Simulation summary

triclinic Ca$_4$N$_4$Ti (P-1), -1% uniaxial strain along [001] by PBEsol -> average electron effective mass 0.51 m₀
orthorhombic FeMn (Pmma) by mBEEF -> calculated band gap 0.00 eV